{"compound": "hafnium zirconium tantalum selenide HfZr2TaSe8", "space_group": "C2/m", "system": "Sb replacing Se (site 4 of 4), on 1 of 16 sublattice sites", "method": "HSE06+D3(BJ)", "DOS near EF (about ±0.4 eV) [states/eV per atom]": 0.265}
{"compound": "Bi2In2Sb2Se9", "space_group": "C2/m", "method": "PET-OMat-S+D3(BJ) (machine-learned potential)", "E_form [eV per atom]": -0.39}
{"compound": "strontium iridium germanide Sr2Ir5Ge4", "space_group": "Fmmm", "system": "neutral Ir vacancy (site 2 of 3), relative to the pure elements, supercell of 33 atoms", "method": "HSE06 hybrid DFT", "remark": "doubtful: it includes the strain energy of another functional's geometry", "energy of formation [eV]": 1.42}
{"compound": "Hf3Si3N8", "space_group": "C2", "system": "Ge substituting for Si (site 2 of 2), 1 in 6", "method": "r2SCAN meta-GGA", "substitution energy [eV]": 1.77}
{"compound": "Sc5Ga2Sn", "space_group": "Fmmm", "system": "neutral Sc-on-Ga antisite, 32-atom cell", "method": "DFT-LDA", "DOS near EF (about ±0.4 eV) [states/eV per atom]": 1.194}
{"compound": "Sr4GaBi", "space_group": "C2/c", "method": "r2SCAN meta-GGA", "cell parameter a [Å]": 10.46, "cell length b [Å]": 14.91, "length of lattice vector c [Å]": 7.399, "mass density [g/cm3]": 4.298, "avg. NN distance rNN [Å]": 3.333, "conventional unit cell angle β [deg]": 122.6}
{"compound": "Ga2TeSe", "space_group": "Pnma", "system": "2D sheet, 1L", "method": "r2SCAN+D3(BJ)", "E_form [eV per atom]": -0.48}
{"compound": "vanadium chromium carbide VCr2C2", "space_group": "Cmc21", "method": "DFT (PBEsol)", "E_form [eV per atom]": -0.31}